trigonal Ti₂ZrTe₆ (space group No. 162) was studied in rev-vdW-DF2, where its formation energy equals -0.9 eV per atom.